When orthorhombic NiGe (space group Pnma) (temperature: 1100) is calculated with PET-MAD, by classical dynamics, the mean linear thermal expansion coefficient from 300 to 1100 K by molecular dynamics with a universal interatomic potential is 16.2 ppm/K.